Ge2STe [Cm, monoclinic], (010) facet, 4.0 Å thick film by PBEsol -> electron affinity χ 3.94 eV
InGaSSe [R3m, rhombohedral], ultrathin sheet, 3L by PBE+D3(BJ) (remark: doubtful) -> electron affinity χ 4.04 eV
BaMg2P2 [P-3m1, trigonal], (11-20) facet, 13.2 Å thick film by PBE0@PBE -> electron affinity χ 2.10 eV
diamond cubic tin, (001) facet, H-passivated thin film, t = 11.4 Å by PBE -> electron affinity χ 4.52 eV
In3PAsSb [Imm2, orthorhombic], (100) facet, 4.4 Å thick film by r2SCAN -> electron affinity χ 3.69 eV
scheelite-type silver perrhenate, (001) facet, 5.8 Å thick film by PBE -> electron affinity χ 5.00 eV
Ga4P2AsSb [R3m, rhombohedral], (11-20) facet, 10.2 Å thick film by PBE -> electron affinity χ 4.14 eV
fluorite-type barium chloride, (111) facet, 8.5 Å thick film by LDA -> electron affinity χ 2.23 eV
zinc-blende CuCl [F-43m], (110) surface, 5.6 Å film by PBE -> electron affinity χ 3.79 eV
ferroelectric lithium niobate [R3c, rhombohedral], (11-20) facet, 5.2 Å thick film by PBE -> electron affinity χ 3.33 eV; vs observed: LiNbO3 (R3c): electron affinity 1.5 eV
GeSb2Se2Te2, ultrathin sheet by optB88-vdW (remark: doubtful) -> electron affinity χ 5.69 eV
zirconia [P42/nmc, tetragonal], (100) facet, 9.1 Å thick film by HSE03 -> electron affinity χ 1.80 eV; vs observed: ZrO2 (phase not stated): electron affinity 2.4 eV